{"compound": "SnSi4C5", "space_group": "I-4m2", "system": "+2.25% shear strain between [110] and [001]", "method": "PBE", "energy relative to the unstrained cell [meV/atom]": 3.458, "shear stress [GPa]": 4.273}